| Compound | Space group | Case | Theory | Result |
|---|---|---|---|---|
| InCu6O8 | Fm-3m | (111) facet, slab: large | learned potential, on a structure that it relaxed and DFT didn't | E_ads(H) from an ML potential on its own relaxed geometry without DFT relaxation -1.86 eV; CH3 adsorption energy E_ads by machine-learned force field (MLFF-optimised geometry, not re-optimised with DFT) -0.67 eV; H adsorption energy minus CH3 adsorption energy from a machine-learned potential (geometry optimised with that potential, not DFT) -1.19 eV |
| AlNi4Dy | Cmmm | (110) facet | learned potential, on a structure that it relaxed and DFT didn't | E_ads(H) from an ML potential on its own relaxed geometry without DFT relaxation -0.90 eV |
| Ti3Cu4 | I4/mmm | (110) surface, slab: large | learned potential, on a structure that it relaxed and DFT didn't | E_ads(H) from an ML potential on its own relaxed geometry without DFT relaxation -0.74 eV |
| Ga2Zr2Sc | P4/mbm | (310) facet, slab: large | learned potential, on a structure that it relaxed and DFT didn't | E_ads(H) from an ML potential on its own relaxed geometry without DFT relaxation -1.29 eV; E_ads(N) from an ML potential on its own relaxed geometry without DFT relaxation -3.65 eV; hydrogen adsorption energy minus nitrogen adsorption energy from a machine-learning force field (MLFF), on an MLFF-optimised structure not optimised by DFT 2.36 eV |
| Co10Ba3O17 | R-3m | (0001) facet, slab: large | learned potential, on a structure that it relaxed and DFT didn't | E_ads(H) from an ML potential on its own relaxed geometry without DFT relaxation -1.49 eV; CH3 adsorption energy E_ads by machine-learned force field (MLFF-optimised geometry, not re-optimised with DFT) -0.29 eV; H adsorption energy minus CH3 adsorption energy from a machine-learned potential (geometry optimised with that potential, not DFT) -1.19 eV |
| Al3Fe2 | I4/mmm | (001) facet, slab: large | learned potential, on a structure that it relaxed and DFT didn't | E_ads(H) from an ML potential on its own relaxed geometry without DFT relaxation -0.17 eV; CH3 adsorption energy E_ads by machine-learned force field (MLFF-optimised geometry, not re-optimised with DFT) 0.17 eV; H adsorption energy minus CH3 adsorption energy from a machine-learned potential (geometry optimised with that potential, not DFT) -0.35 eV |
| orthorhombic Ni3As2O8 | - | (010) facet | learned potential, on a structure that it relaxed and DFT didn't | E_ads(H) from an ML potential on its own relaxed geometry without DFT relaxation -2.02 eV |
| Al2NiSc | Cmcm | (010) facet | learned potential, on a structure that it relaxed and DFT didn't | E_ads(H) from an ML potential on its own relaxed geometry without DFT relaxation -0.49 eV; CO adsorption energy E_ads by machine-learned force field (MLFF-optimised geometry, not re-optimised with DFT) -1.52 eV; H adsorption energy minus CO adsorption energy from a machine-learned potential (geometry optimised with that potential, not DFT) 1.03 eV |
| full-Heusler SnMnPd2 | - | (110) facet | learned potential, on a structure that it relaxed and DFT didn't | E_ads(H) from an ML potential on its own relaxed geometry without DFT relaxation -0.30 eV |